Computed values

formula; case; functional; remark; O 1s core-level binding energy shift relative to the O average in the defect-free film [eV]
amorphous InGaZnO₄ with a low mass density of 5.53 g cm⁻³; O atom (neighbours Zn at 1.87 Å (which has 4 O), In at 2.03 Å (4 O), In at 2.08 Å (5 O)), defect-free, quenched sample 6; LAK ΔSCF on r²SCAN geometries; "not checked against measurements; a learned potential made the glass"; -0.04